Computed values

the bcc Mo(110) / P-3m1 Pt2Al3(11-20) junction (listed from the bottom up, matched at 11:2 surface cells, strained by up to 0.6%, each crystal's close-packed rows turned from the last one's by 9°) was studied in RPBE (remark: the same calculation in r2SCAN missed its lab check; an idealized interface), where its work of adhesion (between the lower Mo and the upper Pt2Al3) equals 2.67 J/m².
Within vdW-DF-cx, the bcc W(110) / one sheet of 2H-TaS2 / bcc W(110) junction (listed from the bottom up, matched at 11:8:11 surface cells, strained by up to 2%, each crystal's close-packed rows turned from the last one's by 11° then 11°, taking the sheet's zigzag rows) (remark: the same calculation in r2SCAN missed its lab check; an idealized interface) is found to have a work of adhesion (between the 2H-TaS2 and the upper W) of 2.03 J/m².
the coincidence interface of tetragonal WSi2(110) with Si-terminated 3C-SiC(111) (matched at 4:9 surface cells, rotated by 0.2°, SiC strained by -1.7% and -2.5%) was studied in r2SCAN+rVV10 (remark: the same calculation in r2SCAN missed its lab check; an idealized interface), where its work of adhesion equals 3.95 J/m².
Within RPBE, the Ta-terminated rock-salt TaN(111) / CsCl-type RuAl(110) junction (listed from the bottom up, matched at 12:8 surface cells, strained by up to 2.2%, each crystal's close-packed rows turned from the last one's by 8°) (remark: the same calculation in r2SCAN missed its lab check; an idealized interface) is found to have a work of adhesion (between the lower TaN and the upper RuAl) of 4.44 J/m².
Within PBEsol, the D513 Ni2Al3(11-20) / 7 atomic planes of Ta-terminated rock-salt TaN(111) / D513 Ni2Al3(11-20) junction (listed from the bottom up, matched at 4:16:4 surface cells, strained by up to 2.1%, close-packed rows parallel) (remark: the same calculation in r2SCAN missed its lab check; an idealized interface) is found to have a work of adhesion (between the TaN and the upper Ni2Al3) of 4.14 J/m².
the all-(111) fcc Ir/rock-salt TiN/fcc Ir junction with 7 atomic planes of N-terminated TiN (listed from the bottom up, matched at 16:13:16 surface cells, strained by up to 0.5%, each crystal's close-packed rows turned from the last one's by 14° then 14°, the two leads twinned) was studied in PBEsol (remark: the same calculation in r2SCAN missed its lab check; an idealized interface; a lower structure may exist), where its work of adhesion (between the lower Ir and the TiN) equals 2.23 J/m² and its work of adhesion (between the TiN and the upper Ir) equals 2.19 J/m².
Within RPBE, the hcp Ru(0001) / B32 LiAl(110) junction (listed from the bottom up, matched at 14:3 surface cells, strained by up to 2.2%, each crystal's close-packed rows turned from the last one's by 4°) (remark: the same calculation in r2SCAN missed its lab check; an idealized interface; a lower structure may exist) is found to have a work of adhesion (between the lower Ru and the upper LiAl) of 2.80 J/m².
Within PBEsol, the bcc W(001) / 4 atomic planes of rock-salt TiN(001) / bcc W(001) junction (listed from the bottom up, strained by up to 2.9%, close-packed rows parallel) (remark: the same calculation in r2SCAN missed its lab check; an idealized interface) is found to have a work of adhesion (between the TiN and the upper W) of 5.66 J/m².
Within PBEsol, the bcc Mo(110) / D022 Al3Hf(112) junction (listed from the bottom up, matched at 12:3 surface cells, strained by up to 0.8%, close-packed rows parallel) (remark: the same calculation in r2SCAN missed its lab check; an idealized interface) is found to have a work of adhesion (between the lower Mo and the upper Al3Hf) of 4.30 J/m².
the MnP-type NiSi(010) / 4 atomic planes of hcp Ti(0001) / MnP-type NiSi(010) junction (listed from the bottom up, matched at 1:4:1 surface cells, strained by up to 3.4%, each crystal's close-packed rows turned from the last one's by 13° then 13°) was studied in r2SCAN (remark: this method missed its lab check; an idealized interface; a layer is distorted or partly rebuilt), where its work of adhesion (between the Ti and the upper NiSi) equals 4.53 J/m².
Within PBEsol, the bcc Mo/B20 RhSi interface with Mo(110) ∥ RhSi(001) as the contact planes (listed from the bottom up, matched at 6:2 surface cells, strained by up to 2.5%, each crystal's close-packed rows turned from the last one's by 13°) (remark: the same calculation in r2SCAN missed its lab check; an idealized interface) is found to have a work of adhesion (between the lower Mo and the upper RhSi) of 3.81 J/m².
the Si-terminated fluorite NiSi2(111) / 7 atomic planes of N-terminated rock-salt TaN(111) / Si-terminated fluorite NiSi2(111) junction (listed from the bottom up, matched at 3:4:3 surface cells, strained by up to 3%, each crystal's close-packed rows turned from the last one's by 30° then 30°, the two leads aligned) was studied in PBEsol (remark: the same calculation in r2SCAN missed its lab check; an idealized interface), where its work of adhesion (between the TaN and the upper NiSi2) equals 1.30 J/m².